DFT results

Calculations on the reaction S-S + H2O → S-OH + H-S of one molecule with one S-S bond in amorphous-phase GeS2 (at one 2.05 Å bond picked as typical, with the attacked S bonded to 1 S and 1 Ge, and the leaving S to 1 S and 1 Ge at an angle of 101° to the bond, at the transition state) with r2SCAN+rVV10 (remark: a learned potential made the glass; the highest of 2 saddles) yield a net Bader charge of the sulfur atom under attack of 0.05 e, a net atomic charge of the leaving S from Bader analysis of -0.14 e, a Bader charge of the oxygen from the molecule of -1.09 e and an AIM charge on the hydrogen atom being transferred of 0.24 e.